- HfInNiSe$_{3}$ (space group Cmcm, No. 63): r²SCAN density of states at the Fermi level with spin-orbit coupling 0.28 per eV per atom
- HfNiPd (space group Amm2, No. 38): r²SCAN density of states at the Fermi level with spin-orbit coupling 0.35 per eV per atom
- Ta4MoAs4 (space group I4/m): r²SCAN density of states at the Fermi level with spin-orbit coupling 0.26 per eV per atom
- NiPt$_{2}$Zn$_{4}$ (space group R$\bar{3}$m, No. 166): r²SCAN density of states at the Fermi level with spin-orbit coupling 0.37 per eV per atom, E$_{coh}$ (SOC) 3.37 eV/atom